compound	system	functional	remark	log10 kf(200 °C) in s⁻¹	log10 kf(300 °C) in s⁻¹	log10 kf(400 °C) in s⁻¹	log10 of the probability of reaction per surface impingement from the gas at 300 °C
reaction Ni(iPr-dad)2* → Ni(iPr-dad)* + iPr-dad* on Al/Ni-terminated NiAl(110) precovered with 21.9 Ni per nm²	1.64 nm² cell, iPr-dad: 1,4-diisopropyl-1,4-diazabutadiene	harmonic transition-state theory on optB88-vdW//rev-vdW-DF2	the same calculation in rev-vdW-DF2 missed its lab check on clean surfaces' barriers; the barrier may be far too high, as the path may not begin at the reactant's lowest pose; the program warned about an electronic state; DFT didn't follow the whole path; may be too fast, as any rise to the separated fragments isn't counted	5.4	6.8	7.8	0.0